gaseous Ni(NH2NH)(EtCp); ωB97M-V//ωB97X-D3(BJ); multiplicity of the most stable spin state: 1
gaseous Rh(iPr-amd)(C2H4)⁻, anion of: (N,N'-diisopropylacetamidinato)(ethylene)rhodium; ωB97M-V//ωB97X-D3(BJ); ground state multiplicity M: 2